r2SCAN+rVV10 run on RbLaCdS3 (Cmcm) finished: electron effective mass m* = 0.36 m_0